Calculated properties

We ran r²SCAN on orthorhombic MgGeN₂ (remark: signs depend on the cell's orientation) and found that its second-harmonic coefficient (d31) is -2.03 pm/V, its second-harmonic coefficient (d33) is 1.78 pm/V and its second-harmonic coefficient (d32) is -1.70 pm/V.

When FeCo4Al5 (P4/mmm) is calculated with r²SCAN, the percent change of axes for 1 percent of volume (a) is 0.29 and the percent change of axes for 1 percent of volume (c) is 0.43.

When Sr₂NiN₂ (I4/mmm, no. 139) (at 600 K) is calculated with r²SCAN, the frequency below which heat is carried in 100 nm grains (50%) is 95 cm-1 and the frequency below which heat is carried in 100 nm grains (90%) is 156 cm-1.

We ran HSE06 on electron transport in NdCuW₂O₈ (P1̄, no. 2) and found that its Seebeck coefficient at 600 K (doping 1e+18 per cm³) is -681 μV/K, its Seebeck coefficient at 600 K (doping 1e+19 per cm³) is -483 μV/K, its Seebeck coefficient at 600 K (doping 1e+20 per cm³) is -287 μV/K and its Seebeck coefficient at 600 K (doping 1e+21 per cm³) is -112 μV/K.

When SiAsSe3 (R-3) (at 300 K) is calculated with r²SCAN+rVV10, the frequency below which heat is carried in 100 nm grains (50%) is 42 cm-1 and the frequency below which heat is carried in 100 nm grains (90%) is 113 cm-1.

We ran r²SCAN+U on CoFeAlO₄ (P4₁22, no. 91) and found that its highest phonon frequency is 725 cm-1, its mean phonon frequency is 400 cm-1, its Debye temperature of the mean phonon frequency is 768 K, its widest phonon gap is 0 cm-1, its zero point energy is 74.5 meV/atom and its isochoric specific heat at 298 K is 0.617 J/(g K).

We ran HSE06 + spin-orbit coupling on holes in zinc-blende MgSe (F-43m) and found that its highest power factor over relaxation time (300 K) is 11 ×10¹⁰ W/(m K² s), its highest power factor over relaxation time (600 K) is 36 ×10¹⁰ W/(m K² s) and its highest power factor over relaxation time (900 K) is 67 ×10¹⁰ W/(m K² s).

When Y₃O₃Se (R3̄, no. 148) (at 600 K) is calculated with r²SCAN, the median free path (heat carriers) is 28 nm, the median speed (heat carriers) is 3.0 km/s and the median lifetime (heat carriers) is 8.6 ps.

When WSe₂ (P6₃mc, no. 186) is calculated with r²SCAN and r²SCAN+rVV10, the largest Pockels coefficient is 0.62 pm/V, the largest n3r is 9.41 pm/V and the largest n3r over the permittivity along the field is 1.54 pm/V.

When Al₂(CN₂)₃ (R3̄c, no. 167) is calculated with r²SCAN, the electronic permittivity is 3.57, the ionic permittivity is 5.03, the refractive index is 1.89, the birefringence is 0.556, the reflectance below the gap is 0.095 and the electronic polarisability is 12.9 Å³ per formula unit.

We ran r²SCAN on Sr₂ErCu₂GaO₇ (Ima2, no. 46) and found that its formation energy is -2.38 eV per atom.

When RbSn₂Cl₅ (I4/mcm, no. 140) is calculated with r²SCAN+rVV10, the formation energy is -1.53 eV per atom.